First-principles data

* Y3SnN (Pm-3m): SevenNet-l3i5 (machine-learned potential) atomic volume 22.0 Å^3/atom
* IrSBr (Pmmn): rVV10 atomic volume 22.6 Å^3/atom
* CsTlHg2Sb2 (P-3m1): DFT-PBEsol atomic volume 34.4 Å^3/atom
* Zr3TiSe8 (Cmmm), under uniaxial strain of +1.5% in the [010] direction: DFT-r2SCAN atomic volume 26.0 Å^3/atom